Formula; Symmetry; System; Method; Remark; Result
(100) MnTaTi surface; I4mm, no. 107; 10.6 Å film; BEEF-vdW; doubtful: it includes the strain energy of another functional's geometry; surface energy 2.48 J/m²
Ca4BiTe2Br; I4/mmm; I substituting for Te, 1 in 10; r2SCAN+D4; doubtful; substitution energy 0.84 eV
(100) Ga2InAs3 surface; C2, no. 5; 6.1 Å film; DFT-PBEsol; -; computed smallest direct gap 0.275 eV
Hf2TaSe6; R-3; sheet, 3 layers; r2SCAN+D3(BJ); -; "mean distance to the nearest neighbour 2.617 Å; height between the outermost atoms 15.63 Å; mean spacing of the layers 6.224 Å"
Zr2AuGe2; P4/mbm; -; DFT (r2SCAN); -; "lattice constant a 6.867 Å; lattice constant c 3.904 Å; density 9.466 g/cm³; mean distance to the nearest neighbour 2.613 Å; shortest distance between two atoms 2.458 Å"
Ni3In; P63/mmc; Ta substituting for In, 1 in 6; DFT (r2SCAN); -; "density of states within about 0.4 eV of the Fermi level 0.919 states/eV per atom; spin polarisation near the Fermi level -20.00 %; largest spin moment on one atom 0.190 μB"
CuAsO4; C2/c, no. 15; -; LAK; -; "computed widest gap near the Fermi level 2.825 eV; computed gap between filled and empty levels 1.420 eV"
(10-11) PtSrO3 surface; R-3, no. 148; 9.2 Å film; DFT (r2SCAN); -; electron affinity 4.82 eV
(100) Zn5NiTi2 surface; I4/mmm, no. 139; 5.7 Å film; DFT-PBEsol; -; density of states within about 0.2 eV of the Fermi level 0.849 states/eV per atom
Al6GaYN8; P-42m, no. 111; neutral interstitial Cu (Cu(i)), 32-atom cell; B1WC; -; "computed widest gap near the Fermi level 3.343 eV; computed gap between filled and empty levels 0.000 eV"
Ti6CSb2; Fm-3m; (101) surface, 4.8 Å film; PET-OMat-S (machine-learned potential); -; surface energy 1.24 J/m²
CuAg2AsO4; P1, no. 1; substitutional H on the O site (HO) (site 3 of 4), 1 in 16; r2SCAN+rVV10; doubtful: it includes the strain energy of another functional's geometry; substitution energy 2.16 eV
ordered MgAl1.5Ga0.5O4; R-3m, no. 166; -; DFT-PBEsol; -; "mean electronic relative permittivity 3.235; long-wavelength refractive index (mean over directions) 1.799; birefringence (extraordinary less ordinary index) 0.035"
ordered Sr0.5Ca0.5Ag; Pmma, no. 51; neutral vacant Ag site (VAg) (next to 2 Ag, 6 Ca and 1 Sr), 32-atom cell, from the pure elements; hybrid DFT (HSE06); doubtful: it includes the strain energy of another functional's geometry; formation energy 0.76 eV
(10-10) In6Au7Sb2 surface; P-3m1, no. 164; 7.9 Å film; hybrid DFT (HSE06); -; work function 4.49 eV
WTaS2Se2; -; neutral vacant Se site (VSe) (next to 1 Ta and 2 W) in a sheet, 36-atom cell, from the pure elements; DFT (r2SCAN); -; formation energy 2.62 eV